DFT results

an optimally tuned hybrid (PBE-based, with a spin-orbit correction) predicts that Ba2Ca(O2)3 (space group C2/c) has an offset of the lowest direct gap above the band gap, calculated with the optimally tuned hybrid of 0.04 eV.
r²SCAN predicts that Li3AlSe3 (space group Pm) has a calculated smallest direct band-gap energy Eg,dir of 3.10 eV.
r²SCAN gives NaAs2F7 (space group C2) a magnetization M of 0.00 μB per atom.
r²SCAN+rVV10 gives Pb3AuS4 (space group I4/mmm) a calculated band gap of 0.09 eV.
the study of a defect (r²SCAN+rVV10, against HSE06's band edges) predicts that the point defect H_i in LiCu2I3 (space group P3m1) has an energy of formation of the defect with the Fermi energy at the gap centre, in the growth limit that favours it of 1.21 eV.
r²SCAN predicts that K2CuRhCl6 (space group R-3) (temperature: 600, doping: 20) has a calculated energy gap Eg of the underlying band structure (overlap taken as negative) of 0.75 eV.
r²SCAN+rVV10 gives CaNiBi (space group P63/mmc) a magnetization M of 0.17 μB per atom.
r²SCAN gives the Ge2ON2 (110) surface (space group Cmc21) an electron affinity (EA) from the exchange-correlation functional used for the slab of 3.88 eV and an ionization energy calculated with the slab's functional of 7.28 eV.
RPBE predicts that the HfZn (100) surface (space group Pm-3m) has a RPBE adsorption energy of Cl of -2.69 eV, a ΔE_ads(OH) at the RPBE level of -2.25 eV and a RPBE-calculated ΔE_ads(Cl) − ΔE_ads(OH) of -0.44 eV.
HSE predicts that Be7Te5Se2 (space group P21) has a mean atomic volume of 20.7 Å^3/atom.
HSE (33% exact exchange) with PBEsol spin-orbit shift gives CdTe containing 10^20.5 Cu atoms/cm³, grown at 900 °C and anion richness 1 (0 = anion-poor, 1 = anion-rich) an acceptor ionization energy of 0.100 eV.
HSE06+D3 gives CdAlBr3Cl (space group P-1) a calculated band gap of 3.58 eV.
r²SCAN predicts that AlN: AlN with 2 C and 1 H added, structure 8a3ea8 has a relative energy (starting structure = 0) of -0.47 eV.
B3LYP-D3(BJ) energies with OrbMol vibrations in transition-state theory and a hole-coating simulation gives methoxytris(dimethylamino)silane (200 °C) a common logarithm of the covered fraction of the less reactive surface of -9.49.
r²SCAN+rVV10 predicts that the NbGeB (010) surface (space group Cmcm) has a specific surface energy of 1.28 J/m².
r²SCAN+rVV10 predicts that the (010) surface of Ta3SnB (space group Cmcm) has a specific surface energy of 0.55 J/m².